Computed values

With harmonic transition-state theory on RPBE//rev-vdW-DF2, we obtain for the reaction Me-amd* → CH3CNCH3* + CH3N* on Al-terminated θ-CuAl2(001) (Me-amd: N,N'-dimethylacetamidinate) a log10 of the forward rate constant in s⁻¹ (200 °C) of 5.7, a log10 of the forward rate constant in s⁻¹ (300 °C) of 6.9, a log10 of the forward rate constant in s⁻¹ (400 °C) of 7.8 and a log10 of the backward rate constant in s⁻¹ (300 °C, per site at unit coverages) of 2.3.
With harmonic transition-state theory on rev-vdW-DF2, we obtain for Ru(cyclo[C(CH2CH2)CHCHCHCHCH])(chd)* dissociation on Ru(10-15) (forming Ru(chd)* + cyclo[C(CH2CH2)CHCHCHCHCH]*) (chd: 1,3-cyclohexadiene) (remark: this method missed its lab check on barriers; a bond is so stretched that an adsorbate may be little more than its pieces; no saddle, and the path may rise further) a log10 of the forward rate constant in s⁻¹ (200 °C) of 12.1, a log10 of the forward rate constant in s⁻¹ (300 °C) of 12.2 and a log10 of the forward rate constant in s⁻¹ (400 °C) of 12.2.
Calculations on the reaction CH4* → CH3* + H* on Mo/N-terminated β-Mo2N(001) with harmonic transition-state theory on r2SCAN+rVV10//rev-vdW-DF2 (remark: the same calculation in rev-vdW-DF2 missed its lab check on barriers) yield a log10 of the forward rate constant in s⁻¹ (200 °C) of 3.9, a log10 of the forward rate constant in s⁻¹ (300 °C) of 5.2, a log10 of the forward rate constant in s⁻¹ (400 °C) of 6.1, a log10 of the backward rate constant in s⁻¹ (300 °C, per site at unit coverages) of 5.2 and a log10 of the reaction probability per collision from the gas (300 °C) of -5.8.
With harmonic transition-state theory on RPBE//rev-vdW-DF2, we obtain for the reaction Mo((CH3)3CN)2(N(CH3)2)2* → Mo((CH3)3CN)2(CH3NCH2)(N(CH3)2)* + H* on Mo(110) precovered with 11.4 Si per nm² (in-plane cell area 1.75 nm²) (remark: the surface itself rearranges; the barrier may be too high, as the path starts above the reactants' lowest state; may be too fast, as any rise to the separated fragments isn't counted; the reactant is unbound in this method, so this means little) a log10 of the forward rate constant in s⁻¹ (200 °C) of 3.2, a log10 of the forward rate constant in s⁻¹ (300 °C) of 5.0 and a log10 of the forward rate constant in s⁻¹ (400 °C) of 6.3.
With harmonic transition-state theory on RPBE//rev-vdW-DF2, we obtain for the reaction SiBrI2* → SiI2* + Br* on Si/Ti-terminated C54-TiSi2(131) (axes a < b < c) a log10 of the forward rate constant in s⁻¹ (200 °C) of 10.9, a log10 of the forward rate constant in s⁻¹ (300 °C) of 11.2, a log10 of the forward rate constant in s⁻¹ (400 °C) of 11.4 and a log10 of the backward rate constant in s⁻¹ (300 °C, per site at unit coverages) of 6.4.
With harmonic transition-state theory on rev-vdW-DF2, we obtain for the reaction Ni(CH3N(CH3)CHCH(CH3)O)* → Ni* + CH3N(CH3)CHCH(CH3)O* on Ni/Si-terminated NiSi(111) (remark: this method missed its lab check on barriers) a log10 of the forward rate constant in s⁻¹ (200 °C) of 6.3, a log10 of the forward rate constant in s⁻¹ (300 °C) of 7.6, a log10 of the forward rate constant in s⁻¹ (400 °C) of 8.6 and a log10 of the backward rate constant in s⁻¹ (300 °C, per site at unit coverages) of 6.8.
Calculations on W(CH3)6* → W(CH2)(CH3)5* + H* on W(110) with harmonic transition-state theory on RPBE//rev-vdW-DF2 (remark: a reactant or product has no intact minimum; the reactant is unbound in this method, so this means little) yield a log10 of the forward rate constant in s⁻¹ (200 °C) of 7.5, a log10 of the forward rate constant in s⁻¹ (300 °C) of 8.3 and a log10 of the forward rate constant in s⁻¹ (400 °C) of 9.0.
Calculations on the reaction ZnCl* + H* → Zn* + HCl* on Cu(111) with harmonic transition-state theory on RPBE//rev-vdW-DF2 yield a log10 of the forward rate constant in s⁻¹ (200 °C, per site at unit coverages) of -4.1, a log10 of the forward rate constant in s⁻¹ (300 °C, per site at unit coverages) of -1.0, a log10 of the forward rate constant in s⁻¹ (400 °C, per site at unit coverages) of 1.2 and a log10 of the backward rate constant in s⁻¹ (300 °C, per site at unit coverages) of 9.3.
Calculations on the reaction IrCp(CO)2* + H* → Ir(CO)2* + CpH* on Si-terminated IrSi(011) (axes b < a < c) with harmonic transition-state theory on rev-vdW-DF2 (remark: this method missed its lab check on barriers; the saddle is only one stage's, and another may be higher; DFT didn't follow the whole path; an earlier saddle may be higher) yield a log10 of the forward rate constant in s⁻¹ (200 °C, per site at unit coverages) of 0.2, a log10 of the forward rate constant in s⁻¹ (300 °C, per site at unit coverages) of 2.4, a log10 of the forward rate constant in s⁻¹ (400 °C, per site at unit coverages) of 3.9 and a log10 of the backward rate constant in s⁻¹ (300 °C, per site at unit coverages) of -9.2.
Calculations on Al(CH3)Cl* dissociation to AlCl* + CH3* on Al3Ta(110)-Al with harmonic transition-state theory on r2SCAN+rVV10//rev-vdW-DF2 (remark: the same calculation in rev-vdW-DF2 missed its lab check on barriers; the saddle has no imaginary mode on a rigid slab) yield a log10 of the forward rate constant in s⁻¹ (200 °C) of 4.4, a log10 of the forward rate constant in s⁻¹ (300 °C) of 5.9, a log10 of the forward rate constant in s⁻¹ (400 °C) of 6.9 and a log10 of the backward rate constant in s⁻¹ (300 °C, per site at unit coverages) of 12.8.
With harmonic transition-state theory on optB88-vdW//rev-vdW-DF2, we obtain for the reaction CH3Cl* → CH3* + Cl* on Si-terminated ZrSi2(021) (axes c < a < b) (remark: the same calculation in rev-vdW-DF2 missed its lab check on barriers) a log10 of the forward rate constant in s⁻¹ (200 °C) of 9.7, a log10 of the forward rate constant in s⁻¹ (300 °C) of 10.5, a log10 of the forward rate constant in s⁻¹ (400 °C) of 11.0, a log10 of the backward rate constant in s⁻¹ (300 °C, per site at unit coverages) of -9.9 and a log10 of the reaction probability per collision from the gas (300 °C) of -1.0.
With harmonic transition-state theory on RPBE//rev-vdW-DF2, we obtain for CH2OH(ads) → CHOH(ads) + H(ads) on Si-terminated NbSi2(10-12) a log10 of the forward rate constant in s⁻¹ (200 °C) of 4.7, a log10 of the forward rate constant in s⁻¹ (300 °C) of 6.3 and a log10 of the forward rate constant in s⁻¹ (400 °C) of 7.4.
With harmonic transition-state theory on optB88-vdW//rev-vdW-DF2, we obtain for the reaction AlCpI2* → AlCpI* + I* on Al-terminated γ-TiAl(110) (remark: the same calculation in rev-vdW-DF2 missed its lab check on barriers; the barrier may be too low, as DFT didn't follow the whole path) a log10 of the forward rate constant in s⁻¹ (200 °C) of 6.0, a log10 of the forward rate constant in s⁻¹ (300 °C) of 7.2, a log10 of the forward rate constant in s⁻¹ (400 °C) of 8.1, a log10 of the backward rate constant in s⁻¹ (300 °C, per site at unit coverages) of 4.7 and a log10 of the reaction probability per collision from the gas (300 °C) of 0.0.
With harmonic transition-state theory on rev-vdW-DF2, we obtain for Al(C2H5)(CH3)* dissociation to Al(CH3)* + C2H5* on Al3Ti(110)-Al (remark: this method missed its lab check on barriers; no saddle, as the path falls straight to the products) a log10 of the forward rate constant in s⁻¹ (200 °C) of 12.0, a log10 of the forward rate constant in s⁻¹ (300 °C) of 12.0, a log10 of the forward rate constant in s⁻¹ (400 °C) of 12.0 and a log10 of the backward rate constant in s⁻¹ (300 °C, per site at unit coverages) of 11.5.
With harmonic transition-state theory on r2SCAN+rVV10//rev-vdW-DF2, we obtain for CF3C(O)O* → CF3CO* + O* on Ir(211) (remark: the same calculation in rev-vdW-DF2 missed its lab check on barriers) a log10 of the forward rate constant in s⁻¹ (200 °C) of 0.3, a log10 of the forward rate constant in s⁻¹ (300 °C) of 2.4, a log10 of the forward rate constant in s⁻¹ (400 °C) of 3.9 and a log10 of the backward rate constant in s⁻¹ (300 °C, per site at unit coverages) of 0.1.
Calculations on the reaction CoH(PF3)4* + H* → Co(PF3)4* + H2* on Al/Co-terminated CoAl(110) with harmonic transition-state theory on optB88-vdW//rev-vdW-DF2 (remark: the same calculation in rev-vdW-DF2 missed its lab check on barriers; only an estimate, as no saddle converged) yield a log10 of the forward rate constant in s⁻¹ (200 °C, per site at unit coverages) of 5.9, a log10 of the forward rate constant in s⁻¹ (300 °C, per site at unit coverages) of 7.1, a log10 of the forward rate constant in s⁻¹ (400 °C, per site at unit coverages) of 8.0 and a log10 of the backward rate constant in s⁻¹ (300 °C, per site at unit coverages) of 3.6.
With harmonic transition-state theory on rev-vdW-DF2, we obtain for SiH3OC(CH3)(CHC(CH3)(O))_ad → acac_ad + SiH3_ad on RhSi(011) (MnP prototype, Si termination, b < a < c) (acac: acetylacetonate) (remark: this method missed its lab check on barriers; a lower, chelated state may have been missed; DFT didn't follow the whole path) a log10 of the forward rate constant in s⁻¹ (200 °C) of 5.6, a log10 of the forward rate constant in s⁻¹ (300 °C) of 7.0 and a log10 of the forward rate constant in s⁻¹ (400 °C) of 8.0.
With harmonic transition-state theory on RPBE//rev-vdW-DF2, we obtain for Ti(NH2)Cl3(ads) → TiCl3(ads) + NH2(ads) on mixed-terminated (N/Ti) TiN(100) a log10 of the forward rate constant in s⁻¹ (200 °C) of -3.5, a log10 of the forward rate constant in s⁻¹ (300 °C) of -0.5, a log10 of the forward rate constant in s⁻¹ (400 °C) of 1.7 and a log10 of the backward rate constant in s⁻¹ (300 °C, per site at unit coverages) of 9.7.
Calculations on the reaction Ta((CH3)3CN)(NH)* → Ta((CH3)3CNH)N* on N-terminated ε-TaN(10-11) with harmonic transition-state theory on r2SCAN+rVV10//rev-vdW-DF2 (remark: the same calculation in rev-vdW-DF2 missed its lab check on barriers) yield a log10 of the forward rate constant in s⁻¹ (200 °C) of -7.7, a log10 of the forward rate constant in s⁻¹ (300 °C) of -4.0, a log10 of the forward rate constant in s⁻¹ (400 °C) of -1.4 and a log10 of the backward rate constant in s⁻¹ (300 °C) of -2.6.
With harmonic transition-state theory on rev-vdW-DF2, we obtain for cyclo[CCCHCHCCCHCH]* → CHCHCCCHCHCC* on the Al/Ir-terminated (110) surface of IrAl (remark: this method missed its lab check on barriers) a log10 of the forward rate constant in s⁻¹ (200 °C) of -6.1, a log10 of the forward rate constant in s⁻¹ (300 °C) of -2.6, a log10 of the forward rate constant in s⁻¹ (400 °C) of -0.1 and a log10 of the backward rate constant in s⁻¹ (300 °C) of -2.3.
Calculations on SiH2SiH2* dissociation to 2 SiH2* on the Si termination of Mo5Si3(110) with harmonic transition-state theory on r2SCAN+rVV10//rev-vdW-DF2 (remark: the same calculation in rev-vdW-DF2 missed its lab check on barriers; the saddle has no imaginary mode on a rigid slab) yield a log10 of the forward rate constant in s⁻¹ (200 °C) of 10.5, a log10 of the forward rate constant in s⁻¹ (300 °C) of 10.8, a log10 of the forward rate constant in s⁻¹ (400 °C) of 11.1 and a log10 of the backward rate constant in s⁻¹ (300 °C, per site at unit coverages) of 9.9.
With harmonic transition-state theory on RPBE//rev-vdW-DF2, we obtain for the elementary step MoF6(ads) + H(ads) → MoF5(ads) + HF(ads) on the Si-terminated (110) surface of Mo3Si a log10 of the forward rate constant in s⁻¹ (200 °C, per site at unit coverages) of -5.3, a log10 of the forward rate constant in s⁻¹ (300 °C, per site at unit coverages) of -2.1, a log10 of the forward rate constant in s⁻¹ (400 °C, per site at unit coverages) of 0.2 and a log10 of the backward rate constant in s⁻¹ (300 °C, per site at unit coverages) of -0.1.
With harmonic transition-state theory on rev-vdW-DF2, we obtain for cyclo[C(CH2CH3)(SiH)CHCHCHCH]* ⟶ cyclo[C(CH2CH3)(Si)CHCHCHCH]* + H* on CoSi2(111) with Si termination (remark: this method missed its lab check on barriers) a log10 of the forward rate constant in s⁻¹ (200 °C) of 3.2, a log10 of the forward rate constant in s⁻¹ (300 °C) of 4.9, a log10 of the forward rate constant in s⁻¹ (400 °C) of 6.1 and a log10 of the backward rate constant in s⁻¹ (300 °C, per site at unit coverages) of 3.0.
With harmonic transition-state theory on rev-vdW-DF2, we obtain for the step in which adsorbed Rh(CH3)(PF3)2 and adsorbed H react to give adsorbed Rh(PF3)2 and adsorbed CH4 on Rh(111) (remark: this method missed its lab check on barriers) a log10 of the forward rate constant in s⁻¹ (200 °C, per site at unit coverages) of 6.6, a log10 of the forward rate constant in s⁻¹ (300 °C, per site at unit coverages) of 7.8, a log10 of the forward rate constant in s⁻¹ (400 °C, per site at unit coverages) of 8.6 and a log10 of the backward rate constant in s⁻¹ (300 °C, per site at unit coverages) of 5.7.